r²SCAN+D3(BJ) run on In2 Mo1 O8 Sb1 (Cmmm) (remark: not the ground state) finished: largest spin moment on one atom = 0.591 μB
PET-OMAD-S (machine-learned potential) run on Nb5 Ta1 Ti1 V5 (P2/m) finished: volume = 15.6 Å³ per atom
DFT (PBEsol) run on As4 Be2 Si1 Sn1 (I-4) (remark: doubtful) finished: static dielectric constant = 13.8
MGGAC run on Ba1 Cu1 Fe1 Ga5 (C2/m) finished: density of states within about 0.4 eV of the Fermi level = 0.373 states/eV per atom, spin polarisation near the Fermi level = -22.36 %, largest spin moment on one atom = 2.209 μB
BEEF-vdW run on (0 1 0) Br5 Na3 Rb2 surface (C2/m), 4.5 Å slab (remark: doubtful: it includes the strain energy of another functional's geometry) finished: surface energy = 0.20 J/m²
rVV10 run on YGaN2 (P3m1), (11-20) surface, 3.5 Å film (remark: doubtful: it includes the strain energy of another functional's geometry) finished: surface energy = 1.08 J/m²
MACE-MPA-0 (machine-learned potential) run on Cd4 Mg1 Te7 Zn2 (Imm2), neutral interstitial tellurium, relative to the pure elements, supercell of 28 atoms finished: formation energy = 1.65 eV
r2SCAN meta-GGA run on Al1 V3 (P4/mmm) finished: density of states within about 0.4 eV of the Fermi level = 0.803 states/eV per atom